DFT results

When wurtz-kesterite Ag2ZnSiS4 (-1.5% biaxial strain in the (010) plane) is calculated with DFT-r2SCAN, the static dielectric constant κ is 8.4.

We ran rSCAN on hexagonal Ti2NbC2Si (P6_3mc) and found that its ΔEf is -0.88 eV atom⁻¹.